Relaxed structures from a DFT study of the ligand transfer Cl* + Al(CH3)3 → CH3* + AlCl(CH3)2, which hands CH3 to a top Cu atom (originally bonded to 3 Cl) on CuCl(110)

They can include metastable forms and reference structures, such as a clean host or a free molecule. Learned potentials proposed many of the starting structures, and made any amorphous part.

A slab (AlC3Cl40Cu40H9), relaxed in r2SCAN+rVV10 with the first 32 atoms held:
93
Lattice="13.0353 0 0 -4.3451 12.2898 0 0 0 25" pbc="T T F"
Cl 12.092 0.632 6
Cl 7.573 3.756 6.148
Cl -0.889 9.803 6.06
Cl 0.627 3.82 6.333
Cl 3.107 6.953 6.313
Cl 5.099 0.715 6.448
Cl 9.608 7.147 6.45
Cl 5.309 10.296 6.463
Cu 8.016 5.711 7.099
Cu 1.366 5.764 7.077
Cu 10.294 0.225 7.223
Cu 11.758 2.483 7.181
Cu 5.871 2.699 7.224
Cu 3.611 8.974 7.188
Cu -2.691 9.455 7.329
Cu -1.094 11.67 7.266
Cu 2.145 3.43 7.918
Cu 6.045 8.844 7.964
Cu 6.531 0.424 8.143
Cu -1.965 7.074 8.071
Cl 1.945 0.923 8.221
Cl 4.275 4.064 8.2
Cu 4.342 6.754 8.201
Cu 12.612 0.35 8.257
Cu 8.169 3.28 8.26
Cl 10.572 4.003 8.264
Cu -0.366 9.421 8.283
Cl 8.449 10.142 8.255
Cl 1.986 10.181 8.281
Cl 8.697 0.835 8.622
Cl 6.624 6.789 8.587
Cl 0.17 7.002 8.607
Cu 11.763 2.788 9.733
Cu 5.501 2.911 9.744
Cu 3.268 9.044 9.762
Cu -1.349 12.033 9.822
Cu -3.17 9.457 9.873
Cl 0.973 3.732 10.032
Cl 5.429 9.893 10.128
Cl 5.278 0.682 10.183
Cl 9.864 7.026 10.165
Cl 3.243 6.827 10.274
Cl 11.874 0.633 10.382
Cl 7.564 3.815 10.366
Cl -0.995 9.887 10.432
Cu 1.112 5.916 10.734
Cu 5.308 12.089 10.71
Cu 7.914 6.073 10.803
Cl 2.253 0.733 11.928
Cl 4.279 3.688 11.859
Cl 11.042 3.892 11.922
Cl 2.259 10.007 11.925
Cl 8.653 9.962 11.975
Cu 1.865 3.62 12.096
Cu 6.074 0.19 12.242
Cl 8.412 0.861 12.249
Cu 10.48 6.269 12.233
Cl 6.316 6.972 12.175
Cu 6.282 9.52 12.195
Cl -0.151 7.03 12.265
Cu 8.893 4.174 12.396
Cu 3.93 5.831 12.402
Cu 0.171 0.312 12.488
Cu 0.196 9.504 12.607
Cu 5.331 11.642 13.243
Cu -0.555 2.663 13.309
Cu 1.542 5.861 13.294
Cu 8.148 6.507 13.329
Cu 9.778 8.578 13.289
Cu 3.93 9.395 13.257
Cu -0.64 11.873 13.26
Cu 5.496 2.539 13.37
Cl 7.354 3.817 13.947
Cl 11.644 0.7 13.976
Cl 3.228 7.208 14.006
Cl -1.409 9.893 14.083
Cl 1.127 3.814 14.198
Cl 5.406 0.557 14.366
Cl 5.772 9.818 14.422
Cl 10.026 6.695 14.467
H 4.175 4.435 14.765
H 6.495 7.001 15.043
C 4.529 4.072 15.738
H 4.356 2.991 15.779
C 6.717 6.573 16.03
Al 6.373 4.637 16.16
H 7.73 6.873 16.312
H 3.837 4.513 16.468
H 6.037 7.102 16.71
H 7.341 2.469 17.159
H 8.532 3.764 17.268
C 7.465 3.538 17.355
H 7.195 3.699 18.404

A slab (AlC3Cl40Cu40H9), relaxed in r2SCAN+rVV10 with the first 32 atoms held:
93
Lattice="13.0353 0 0 -4.3451 12.2898 0 0 0 25" pbc="T T F"
Cl 12.092 0.632 6
Cl 7.573 3.756 6.148
Cl -0.889 9.803 6.06
Cl 0.627 3.82 6.333
Cl 3.107 6.953 6.313
Cl 5.099 0.715 6.448
Cl 9.608 7.147 6.45
Cl 5.309 10.296 6.463
Cu 8.016 5.711 7.099
Cu 1.366 5.764 7.077
Cu 10.294 0.225 7.223
Cu 11.758 2.483 7.181
Cu 5.871 2.699 7.224
Cu 3.611 8.974 7.188
Cu -2.691 9.455 7.329
Cu -1.094 11.67 7.266
Cu 2.145 3.43 7.918
Cu 6.045 8.844 7.964
Cu 6.531 0.424 8.143
Cu -1.965 7.074 8.071
Cl 1.945 0.923 8.221
Cl 4.275 4.064 8.2
Cu 4.342 6.754 8.201
Cu 12.612 0.35 8.257
Cu 8.169 3.28 8.26
Cl 10.572 4.003 8.264
Cu -0.366 9.421 8.283
Cl 8.449 10.142 8.255
Cl 1.986 10.181 8.281
Cl 8.697 0.835 8.622
Cl 6.624 6.789 8.587
Cl 0.17 7.002 8.607
Cu 11.818 2.798 9.713
Cu 5.512 2.904 9.735
Cu 3.336 9.06 9.712
Cu -3.204 9.328 9.855
Cu -1.227 12.183 9.855
Cl 0.992 3.74 10.029
Cl 5.453 9.909 10.147
Cl 5.338 0.683 10.238
Cl 9.844 6.966 10.178
Cl 3.224 6.853 10.255
Cl 11.852 0.633 10.375
Cl 7.58 3.821 10.368
Cl -1.055 9.959 10.394
Cu 1.081 5.911 10.726
Cu 5.278 12.112 10.727
Cu 7.848 6.096 10.847
Cl 2.194 0.833 11.912
Cl 4.396 3.702 11.871
Cl 11.078 3.899 11.858
Cl 2.257 9.937 11.89
Cu 2.098 3.549 12.05
Cl 8.633 9.961 11.954
Cl -0.176 7.078 12.239
Cu 6.281 9.455 12.221
Cl 8.401 0.829 12.305
Cu 3.666 5.764 12.294
Cu 10.477 6.287 12.278
Cl 6.325 6.99 12.284
Cu 1.741 12.197 12.345
Cu 0.129 0.181 12.417
Cu 8.931 4.03 12.353
Cu 0.146 9.677 12.571
Cu -0.791 2.514 13.234
Cu 3.933 9.562 13.237
Cu 1.307 5.696 13.265
Cu 9.704 8.562 13.273
Cu 5.433 11.656 13.256
Cu -0.672 11.998 13.291
Cu 8.171 6.296 13.365
Cu 5.517 3.137 13.89
Cl 1.002 3.628 14.041
Cl 3.051 7.133 13.972
Cl -1.457 10.015 14.04
Cl 11.699 0.543 14.052
Cl 7.621 4.034 14.11
Cl 5.325 0.893 14.218
Cl 10.044 6.78 14.51
Cl 5.715 9.76 14.458
H 5.012 4.839 14.716
H 3.575 3.746 15.046
C 4.337 4.402 15.477
H 4.919 3.876 16.239
Al 3.537 6.071 16.225
H 0.985 5.551 16.261
H 5.78 7.351 16.344
C 1.703 6.063 16.908
C 4.865 7.316 16.943
H 4.492 8.34 17.031
H 1.334 7.082 17.062
H 1.652 5.563 17.881
H 5.164 7.007 17.951

A slab (AlC3Cl40Cu40H9), relaxed in r2SCAN+rVV10 with the first 32 atoms held:
93
Lattice="13.0353 0 0 -4.3451 12.2898 0 0 0 25" pbc="T T F"
Cl 12.092 0.632 6
Cl 7.573 3.756 6.148
Cl -0.889 9.803 6.06
Cl 0.627 3.82 6.333
Cl 3.107 6.953 6.313
Cl 5.099 0.715 6.448
Cl 9.608 7.147 6.45
Cl 5.309 10.296 6.463
Cu 8.016 5.711 7.099
Cu 1.366 5.764 7.077
Cu 10.294 0.225 7.223
Cu 11.758 2.483 7.181
Cu 5.871 2.699 7.224
Cu 3.611 8.974 7.188
Cu -2.691 9.455 7.329
Cu -1.094 11.67 7.266
Cu 2.145 3.43 7.918
Cu 6.045 8.844 7.964
Cu 6.531 0.424 8.143
Cu -1.965 7.074 8.071
Cl 1.945 0.923 8.221
Cl 4.275 4.064 8.2
Cu 4.342 6.754 8.201
Cu 12.612 0.35 8.257
Cu 8.169 3.28 8.26
Cl 10.572 4.003 8.264
Cu -0.366 9.421 8.283
Cl 8.449 10.142 8.255
Cl 1.986 10.181 8.281
Cl 8.697 0.835 8.622
Cl 6.624 6.789 8.587
Cl 0.17 7.002 8.607
Cu 11.785 2.768 9.711
Cu 5.549 2.938 9.722
Cu 3.262 9.061 9.776
Cu -3.199 9.375 9.869
Cu -1.334 12.108 9.863
Cl 0.978 3.735 10.051
Cl 5.431 9.903 10.129
Cl 5.298 0.706 10.191
Cl 9.851 6.982 10.177
Cl 3.257 6.836 10.271
Cl 11.89 0.622 10.394
Cl 7.606 3.811 10.371
Cl -1.035 9.926 10.406
Cu 1.109 5.947 10.675
Cu 5.307 12.091 10.725
Cu 7.871 6.074 10.815
Cl 4.474 3.715 11.862
Cl 11.004 3.875 11.869
Cl 2.241 9.983 11.9
Cl 2.255 0.764 11.976
Cu 2.217 3.81 11.984
Cl 8.633 9.942 11.97
Cl -0.193 7.028 12.222
Cl 6.318 6.982 12.225
Cu 6.254 9.479 12.201
Cu 6.056 0.39 12.257
Cl 8.454 0.896 12.277
Cu 10.451 6.253 12.271
Cu 3.969 5.843 12.386
Cu 0.187 0.18 12.505
Cu 8.88 3.971 12.462
Cu 0.17 9.539 12.582
Cu -0.842 2.493 13.242
Cu 1.542 5.938 13.224
Cu 3.888 9.405 13.241
Cu 5.322 11.602 13.248
Cu 8.143 6.301 13.333
Cu 9.727 8.542 13.283
Cu -0.609 11.927 13.302
Cu 5.628 2.686 13.712
Cl 0.915 3.804 13.898
Cl 11.658 0.529 14.035
Cl 3.223 7.164 14.031
Cl -1.429 9.919 14.049
Cl 7.43 4.019 14.1
Cl 5.511 0.5 14.39
Cl 5.712 9.746 14.437
H 3.852 2.884 14.464
Cl 9.992 6.719 14.506
H 4.141 4.538 15.128
H 1.806 0.809 15.174
C 3.911 3.502 15.382
H 4.682 3.104 16.047
C 1.614 1.287 16.144
Al 2.092 3.186 16.104
H 0.57 1.087 16.396
H 1.404 5.562 16.812
H 2.228 0.747 16.874
H 0.135 4.415 17.244
C 1.219 4.553 17.194
H 1.585 4.538 18.226

A slab (CCl39Cu40H3), relaxed in r2SCAN+rVV10 with the first 32 atoms held:
83
Lattice="13.0353 0 0 -4.3451 12.2898 0 0 0 25" pbc="T T F"
Cl 12.092 0.632 6
Cl 7.573 3.756 6.148
Cl -0.889 9.803 6.06
Cl 0.627 3.82 6.333
Cl 3.107 6.953 6.313
Cl 5.099 0.715 6.448
Cl 9.608 7.147 6.45
Cl 5.309 10.296 6.463
Cu 8.016 5.711 7.099
Cu 1.366 5.764 7.077
Cu 10.294 0.225 7.223
Cu 11.758 2.483 7.181
Cu 5.871 2.699 7.224
Cu 3.611 8.974 7.188
Cu -2.691 9.455 7.329
Cu -1.094 11.67 7.266
Cu 2.145 3.43 7.918
Cu 6.045 8.844 7.964
Cu 6.531 0.424 8.143
Cu -1.965 7.074 8.071
Cl 1.945 0.923 8.221
Cl 4.275 4.064 8.2
Cu 4.342 6.754 8.201
Cu 12.612 0.35 8.257
Cu 8.169 3.28 8.26
Cl 10.572 4.003 8.264
Cu -0.366 9.421 8.283
Cl 8.449 10.142 8.255
Cl 1.986 10.181 8.281
Cl 8.697 0.835 8.622
Cl 6.624 6.789 8.587
Cl 0.17 7.002 8.607
Cu 5.102 2.589 9.651
Cu 11.923 2.876 9.715
Cu 3.226 8.921 9.678
Cu -3.136 9.515 9.855
Cu -1.26 12.134 9.851
Cl 1.038 3.739 10.091
Cl 9.879 7.061 10.134
Cl 5.436 9.882 10.139
Cl 5.37 0.495 10.253
Cl 7.449 3.822 10.34
Cl 11.825 0.678 10.365
Cl 3.367 6.81 10.352
Cl -0.983 9.915 10.436
Cu 7.808 6.2 10.603
Cu 1.293 5.909 10.746
Cu 5.277 12.067 10.75
Cl 4.35 3.719 11.583
Cu 9.161 4.317 11.563
Cl 2.168 0.76 11.905
Cl 2.345 9.924 11.902
Cl 11.217 3.908 12.031
Cl 8.679 9.938 11.955
Cu 10.746 6.321 12.13
Cl -0.022 7.044 12.235
Cu 6.282 9.374 12.173
Cu 2.245 3.565 12.254
Cl 6.396 6.897 12.275
Cu 0.098 0.122 12.401
Cl 8.407 0.753 12.36
Cu 1.76 12.091 12.479
Cu 0.262 9.698 12.615
Cu 8.391 6.558 13.024
Cu 9.933 8.629 13.247
Cu 1.635 5.782 13.338
Cu 3.979 9.329 13.29
Cu 5.376 11.507 13.264
Cu -0.679 11.962 13.315
Cu -0.64 2.404 13.391
Cu 4.547 3.457 13.763
Cl 11.678 0.457 14.057
Cl 5.193 1.108 14.055
Cl 1.001 3.721 14.094
Cl -1.355 9.958 14.1
Cl 2.911 7.416 14.301
Cl 10.066 6.689 14.383
Cl 5.842 9.65 14.434
Cu 3.868 5.504 14.589
H 5.821 3.784 15.703
C 4.76 4.048 15.658
H 4.177 3.278 16.169
H 4.684 4.946 16.309

A slab (AlC3Cl40Cu40H9), relaxed in r2SCAN+rVV10 with the first 32 atoms held:
93
Lattice="13.0353 0 0 -4.3451 12.2898 0 0 0 25" pbc="T T F"
Cl 12.092 0.632 6
Cl 7.573 3.756 6.148
Cl -0.889 9.803 6.06
Cl 0.627 3.82 6.333
Cl 3.107 6.953 6.313
Cl 5.099 0.715 6.448
Cl 9.608 7.147 6.45
Cl 5.309 10.296 6.463
Cu 8.016 5.711 7.099
Cu 1.366 5.764 7.077
Cu 10.294 0.225 7.223
Cu 11.758 2.483 7.181
Cu 5.871 2.699 7.224
Cu 3.611 8.974 7.188
Cu -2.691 9.455 7.329
Cu -1.094 11.67 7.266
Cu 2.145 3.43 7.918
Cu 6.045 8.844 7.964
Cu 6.531 0.424 8.143
Cu -1.965 7.074 8.071
Cl 1.945 0.923 8.221
Cl 4.275 4.064 8.2
Cu 4.342 6.754 8.201
Cu 12.612 0.35 8.257
Cu 8.169 3.28 8.26
Cl 10.572 4.003 8.264
Cu -0.366 9.421 8.283
Cl 8.449 10.142 8.255
Cl 1.986 10.181 8.281
Cl 8.697 0.835 8.622
Cl 6.624 6.789 8.587
Cl 0.17 7.002 8.607
Cu 11.813 2.81 9.726
Cu 5.484 2.856 9.714
Cu 3.279 8.961 9.699
Cu -3.19 9.394 9.867
Cu -1.236 12.18 9.861
Cl 0.983 3.756 10.03
Cl 5.422 9.893 10.126
Cl 5.332 0.665 10.238
Cl 9.86 7.003 10.167
Cl 7.537 3.836 10.347
Cl 3.288 6.79 10.309
Cl 11.834 0.642 10.369
Cl -1.035 9.959 10.402
Cu 1.129 5.949 10.71
Cu 7.841 6.134 10.738
Cu 5.271 12.082 10.732
Cl 2.168 0.832 11.913
Cl 4.328 3.661 11.866
Cl 11.097 3.913 11.905
Cl 2.297 9.932 11.881
Cl 8.637 9.98 11.954
Cu 1.977 3.611 12.079
Cu 8.933 4.206 12.212
Cu 10.561 6.305 12.243
Cl 6.325 6.99 12.222
Cl -0.147 7.087 12.231
Cu 6.276 9.501 12.189
Cl 8.374 0.805 12.291
Cu 0.102 0.256 12.443
Cu 1.727 12.131 12.393
Cu 3.938 5.685 12.628
Cu 0.203 9.744 12.582
Cu -0.661 2.586 13.313
Cu 1.476 5.837 13.252
Cu 8.208 6.459 13.259
Cu 9.767 8.599 13.259
Cu 3.952 9.368 13.261
Cu 5.337 11.612 13.265
Cu -0.697 12.008 13.311
Cl 7.473 3.949 13.901
Cl 11.64 0.625 14.027
Cl 3.163 7.199 14.022
Cl -1.436 9.999 14.038
Cl 5.266 0.993 14.137
Cu 5.035 3.471 14.06
Cl 1.036 3.793 14.127
Cl 5.779 9.775 14.441
Cl 10.03 6.758 14.474
H 6.067 6.891 15.243
H 3.529 3.145 15.696
H 3.614 4.92 15.665
C 4.196 4.008 15.798
Al 6.281 4.432 15.985
C 6.435 6.372 16.134
H 7.466 6.694 16.308
H 6.968 2.117 16.857
H 4.449 3.958 16.875
H 5.841 6.753 16.972
C 7.151 3.15 17.166
H 8.235 3.296 17.181
H 6.802 3.245 18.199

A slab (AlC3Cl40Cu40H9), relaxed in r2SCAN+rVV10 with the first 32 atoms held:
93
Lattice="13.0353 0 0 -4.3451 12.2898 0 0 0 25" pbc="T T F"
Cl 12.092 0.632 6
Cl 7.573 3.756 6.148
Cl -0.889 9.803 6.06
Cl 0.627 3.82 6.333
Cl 3.107 6.953 6.313
Cl 5.099 0.715 6.448
Cl 9.608 7.147 6.45
Cl 5.309 10.296 6.463
Cu 8.016 5.711 7.099
Cu 1.366 5.764 7.077
Cu 10.294 0.225 7.223
Cu 11.758 2.483 7.181
Cu 5.871 2.699 7.224
Cu 3.611 8.974 7.188
Cu -2.691 9.455 7.329
Cu -1.094 11.67 7.266
Cu 2.145 3.43 7.918
Cu 6.045 8.844 7.964
Cu 6.531 0.424 8.143
Cu -1.965 7.074 8.071
Cl 1.945 0.923 8.221
Cl 4.275 4.064 8.2
Cu 4.342 6.754 8.201
Cu 12.612 0.35 8.257
Cu 8.169 3.28 8.26
Cl 10.572 4.003 8.264
Cu -0.366 9.421 8.283
Cl 8.449 10.142 8.255
Cl 1.986 10.181 8.281
Cl 8.697 0.835 8.622
Cl 6.624 6.789 8.587
Cl 0.17 7.002 8.607
Cu 11.784 2.804 9.733
Cu 5.546 2.941 9.732
Cu 3.313 8.995 9.702
Cu -1.278 12.123 9.841
Cu -3.207 9.344 9.866
Cl 0.975 3.745 10.046
Cl 5.433 9.914 10.126
Cl 5.292 0.713 10.189
Cl 9.858 6.973 10.18
Cl 3.257 6.801 10.282
Cl 11.883 0.645 10.385
Cl 7.59 3.81 10.379
Cl -1.036 9.932 10.399
Cu 1.085 5.946 10.7
Cu 5.334 12.121 10.713
Cu 7.876 6.073 10.832
Cl 2.253 0.809 11.911
Cl 4.358 3.71 11.906
Cl 11.007 3.875 11.931
Cl 2.312 9.868 11.9
Cl 8.661 9.982 11.953
Cu 2.018 3.727 12.074
Cu 1.779 12.087 12.13
Cl 6.327 7.026 12.216
Cl -0.186 7.069 12.226
Cu 6.313 9.511 12.18
Cl 8.392 0.81 12.268
Cu 10.458 6.239 12.281
Cu 3.971 5.843 12.44
Cu 0.195 0.347 12.505
Cu 8.865 4 12.469
Cu 0.19 9.608 12.542
Cu 1.526 5.957 13.237
Cu 5.381 11.633 13.244
Cu -0.598 2.663 13.338
Cu 9.683 8.539 13.251
Cu 4.002 9.385 13.274
Cu -0.615 11.926 13.272
Cu 8.142 6.308 13.357
Cl 11.664 0.686 14.002
Cl 3.232 7.219 14.034
Cl -1.404 9.963 14.028
Cl 5.437 0.889 14.052
Cu 5.06 3.493 14.097
Cl 1.07 3.908 14.12
Cl 7.377 4.124 14.081
Cl 5.829 9.812 14.444
Cl 10.012 6.779 14.511
H 2.061 1.25 14.829
H 3.947 4.946 15.326
C 2.517 1.167 15.82
C 4.339 4.08 15.872
Al 4.294 1.975 15.962
H 2.558 0.103 16.076
H 1.81 1.63 16.517
H 3.486 3.858 16.539
H 5.163 4.414 16.504
H 6.561 1.854 17.157
C 5.549 1.499 17.374
H 5.606 0.416 17.512
H 5.257 1.929 18.337

A slab (CCl39Cu40H3), relaxed in r2SCAN+rVV10 with the first 32 atoms held:
83
Lattice="13.0353 0 0 -4.3451 12.2898 0 0 0 25" pbc="T T F"
Cl 12.092 0.632 6
Cl 7.573 3.756 6.148
Cl -0.889 9.803 6.06
Cl 0.627 3.82 6.333
Cl 3.107 6.953 6.313
Cl 5.099 0.715 6.448
Cl 9.608 7.147 6.45
Cl 5.309 10.296 6.463
Cu 8.016 5.711 7.099
Cu 1.366 5.764 7.077
Cu 10.294 0.225 7.223
Cu 11.758 2.483 7.181
Cu 5.871 2.699 7.224
Cu 3.611 8.974 7.188
Cu -2.691 9.455 7.329
Cu -1.094 11.67 7.266
Cu 2.145 3.43 7.918
Cu 6.045 8.844 7.964
Cu 6.531 0.424 8.143
Cu -1.965 7.074 8.071
Cl 1.945 0.923 8.221
Cl 4.275 4.064 8.2
Cu 4.342 6.754 8.201
Cu 12.612 0.35 8.257
Cu 8.169 3.28 8.26
Cl 10.572 4.003 8.264
Cu -0.366 9.421 8.283
Cl 8.449 10.142 8.255
Cl 1.986 10.181 8.281
Cl 8.697 0.835 8.622
Cl 6.624 6.789 8.587
Cl 0.17 7.002 8.607
Cu 5.11 2.594 9.655
Cu 11.912 2.871 9.718
Cu 3.224 8.92 9.678
Cu -3.117 9.551 9.848
Cu -1.289 12.086 9.84
Cl 1.032 3.741 10.087
Cl 9.88 7.071 10.135
Cl 5.436 9.882 10.137
Cl 5.353 0.493 10.245
Cl 7.451 3.824 10.34
Cl 11.825 0.675 10.366
Cl 3.367 6.811 10.351
Cl -0.965 9.893 10.449
Cu 7.81 6.205 10.601
Cu 1.294 5.912 10.747
Cu 5.279 12.07 10.745
Cl 4.349 3.722 11.582
Cu 9.164 4.324 11.563
Cl 2.166 0.752 11.893
Cl 2.35 9.93 11.904
Cl 11.219 3.909 12.033
Cl 8.684 9.941 11.954
Cu 10.752 6.327 12.125
Cu 2.232 3.559 12.222
Cl -0.016 7.04 12.245
Cu 6.288 9.377 12.17
Cl 6.4 6.899 12.275
Cu 0.098 0.122 12.406
Cl 8.405 0.755 12.355
Cu 1.756 12.104 12.465
Cu 0.28 9.705 12.642
Cu 8.396 6.559 13.021
Cu 9.936 8.631 13.248
Cu 1.652 5.775 13.337
Cu 3.985 9.332 13.289
Cu 5.378 11.512 13.26
Cu -0.68 11.969 13.311
Cu -0.625 2.408 13.393
Cu 4.557 3.465 13.761
Cl 11.675 0.466 14.056
Cl 5.192 1.115 14.05
Cl 1.024 3.713 14.091
Cl -1.354 9.964 14.102
Cl 2.918 7.419 14.299
Cl 10.068 6.691 14.382
Cl 5.849 9.657 14.432
Cu 3.887 5.514 14.589
H 5.835 3.782 15.696
C 4.776 4.059 15.655
H 4.186 3.298 16.172
H 4.716 4.961 16.303
